First-principles data

A substitutional lanthanum impurity at the zirconium site next to a substitutional chlorine impurity at the oxygen site (La_Zr–Cl_O) in monoclinic zirconium oxide (charge 0, on the O site with 3 Zr at 2.05 to 2.16 Å, atom: O with 2 Zr at 1.98 to 2.14 Å and 1 La at 2.25 Å, 2.2 Å from the defect) was studied in DFT (r2SCAN), where its ground-state partial charge on oxygen from Bader analysis equals -1.29 e and its defect-induced change in the Bader charge on oxygen equals 0.01 e.

Within r2SCAN+rVV10, the band of the Si-N stretch of NH2 bonded to Si (3 modes per cell) at the reacting site before the step N-H* + RuCp2 → N-Ru(C5H5)* + CpH on NH2/NH-terminated β-Si3N4(0001) (6.0 NH2 nm⁻², 6.0 NH nm⁻²) (1.5 nm² supercell) (remark: such values missed their lab check in r2SCAN+rVV10) is found to have an ω_harm (lowest mode of the band) of 833 cm⁻¹, a harmonic frequency ω of the band's highest-frequency mode of 846 cm⁻¹, a harmonic wavenumber for polarization perpendicular to the surface of 846 cm⁻¹ and an IR frequency in the harmonic approximation, with the E-field along the surface of 833 cm⁻¹.